First-principles data

- amorphous Ta2O5 with a surface OH density of 4.7 nm⁻², etch step HBr(g) → Br (held as an anion, near the surface but with no covalent bond to it) + H (on 1 O) (HBr splitting its H-Br bond, starting over Ta and O), 1.27 nm² cell: RPBE//r2SCAN+rVV10 (remark: not checked against measurements; one patch of a glass that a learned potential made; the surface is metastable, as it has a lower form) E_ads of the reactant (negative if bound) 0.08 eV, product energy relative to the separated reactants -0.36 eV
- Hf(HCl)(NH2)Cl2* formation from Hf(NH3)Cl3* on Hf/N-terminated HfN(100): harmonic transition-state theory on optB88-vdW//rev-vdW-DF2 (remark: the same calculation in rev-vdW-DF2 missed its lab check on barriers) log10(kf/s⁻¹) at 200 °C -3.8, log10(kf/s⁻¹) at 300 °C -0.9, log10(kf/s⁻¹) at 400 °C 1.2, log₁₀ of the backward rate constant kb (s⁻¹) at 300 °C 12.0
- the reaction CH3CH(CH3)OH* → CH3C(CH3)OH* + H* on Mo(110) precovered with 3.6 PF3 per nm², 1.12 nm² cell: r2SCAN+rVV10//rev-vdW-DF2 (remark: the same calculation in rev-vdW-DF2 missed its lab check on clean surfaces' barriers) barrier height from the adsorbed reactant to the transition state 0.92 eV, change in apparent activation energy relative to the clean surface, both measured from the gas phase -0.27 eV
- the reaction CH3Br* → CH3* + Br* on Mo/Si-terminated tetragonal MoSi2(110): rev-vdW-DF2 (remark: this method missed its lab check) barrier height from the adsorbed reactant to the transition state 0.78 eV, Ea,app (from the gas-phase reactant) -0.07 eV
- metal-ferroelectric-metal stack of (001)-oriented Pca2_1 Hf0.5Zr0.5O2 and Co-terminated CoSi2(001) at zero bias, 8 cation planes thick, ordered alloy, fluorite-type CoSi2 strained to fit the film, abrupt single-domain model, polarization counted from cubic fluorite: PBEsol on r2SCAN+rVV10 geometries (remark: the same calculation in r2SCAN+rVV10 missed its lab check; the electrode is strained by up to 5.1%; includes any change in the interface's bonding) ΔΦB for electrons (P away from electrode − P toward electrode) -1.46 eV
- excess Sr atom dissolved in porous OSG (SiCOH) at two methyl groups per three Si, mean over cells' lowest sites: PBEsol on r2SCAN geometries (remark: not checked against measurements; the glass is a bond-switching model) (+2/0) defect level above the top of the valence band 3.33 eV
- Ga-site vacancy close to the HfO2/GaAs(110) interface, 3.3 Å into the GaAs from interface 2, the lower (110) face of GaAs against HfO2, at a site bonded to 4 As: r²SCAN (remark: one site in one model; the same calculation in HSE06 missed its lab check) energy of the -2/-3 transition level relative to the valence-band edge of GaAs 0.48 eV
- an adatom of In on free-standing monolayer 1T-ZrSe2: rev-vdW-DF2 (remark: depends on the cell's size; not checked against measurements) E_f(q = 0), referenced to bulk In -0.08 eV